First-principles data

DFT-PBEsol predicts that CoNi2 (I41/amd) has a ΔH_f of 0.00 eV atom⁻¹.
DFT (LDA) predicts that HfNbS8Sn2 (Pm) (remark: doubtful: it includes the strain energy of another functional's geometry) has a ΔH_f of -0.92 eV atom⁻¹.
SevenNet-0 (machine-learned potential) predicts that FeMn2Ni2Pd (P4mm) (remark: doubtful: it relaxed to a cell whose proportions differ from the given one's by over 8%) has a ΔH_f of 0.03 eV atom⁻¹.
PET-OMat-S (machine-learned potential) predicts that Pt3Yb (Pm-3m) has a ΔH_f of -1.08 eV atom⁻¹.
OFR2 gives Nb4VRu (Cmmm) (remark: doubtful: it includes the strain energy of another functional's geometry) a ΔH_f of -0.13 eV atom⁻¹.
DFT-r2SCAN predicts that CTe2Y4 (C2/m) has a ΔH_f of -1.10 eV atom⁻¹.
MS0 gives Al2HfSc4 (R-3m) (remark: doubtful: it includes the strain energy of another functional's geometry) a ΔH_f of -0.21 eV atom⁻¹.
vdW-DF-cx gives GeLaPPd (P4/nmm) (remark: doubtful: it includes the strain energy of another functional's geometry) a ΔH_f of -0.95 eV atom⁻¹.
r2SCAN+D3(BJ) gives a sheet of PdSnSe4 (P2/m) (1 layer) a ΔH_f of -0.28 eV atom⁻¹.
PET-OMat-S (machine-learned potential) predicts that CGe4Si9 (Cm) has a ΔH_f of 0.11 eV atom⁻¹.
r2SCAN+SOC predicts that V3W3Mo (P-1) (remark: doubtful: it includes the strain energy of another functional's geometry) has a ΔH_f of -0.08 eV atom⁻¹.
DFT-HSE06 predicts that Zr3InB (Pm-3m) has a ΔH_f of -0.53 eV atom⁻¹.
vdW-DF-cx predicts that Ge2Ni4Sn2Ti3 (Immm) (remark: doubtful: it includes the strain energy of another functional's geometry) has a ΔH_f of -0.36 eV atom⁻¹.
WC predicts that Al4AsGa2P5 (P1) has a ΔH_f of -0.50 eV atom⁻¹.
DFT-r2SCAN predicts that a sheet of 1T-HfSe2 (P-3m1) (1 layer) (remark: doubtful: it includes the strain energy of another functional's geometry) has a ΔH_f of -1.54 eV atom⁻¹.
MACE-MPA-0 (machine-learned potential) gives Cu3Nb2O8 (P-1) (remark: not the ground state) a ΔH_f of -1.74 eV atom⁻¹.